the aqueous cleavage of the Hf-O bond of Hf(OH)3-OZr(OH)3 (a cluster model of doped or mixed HfO2) by H2O2 (keeping its O-O bond), 3 further explicit waters, etchant at 1 mol/L, an alternative to the lowest path found, a path on which the metal first binds the new group by r²SCAN-D4/SMD//B3LYP-D4 (remark: this method missed its lab check; the metal has fewer neighbors than in many solids, so may react far more easily than its film; the metal may hold too few waters; ωB97M-V's barriers on metals are below measured ones; forms with a further bridge, which can be much lower, were left out) -> effective activation Gibbs energy at 25 °C (maximum rise above the lowest preceding minimum, reactants included) 73.0 kJ mol⁻¹
Ge-Ge bond cleavage by HF in the germanium cluster model GeH2(OH)-GeH3 in water, associative attack at 1 molar etchant, with 3 more water molecules included explicitly by ωB97M-V/C-PCM//B3LYP-D4 (remark: this method missed its lab check; ωB97M-V's barriers for Ge and SiGe are far above those from measured etch rates) -> effective activation Gibbs energy at 25 °C (maximum rise above the lowest preceding minimum, reactants included) 162.3 kJ mol⁻¹, log10 of the per-bond transition state theory rate in s⁻¹ at 25 °C in 1 M etchant -15.6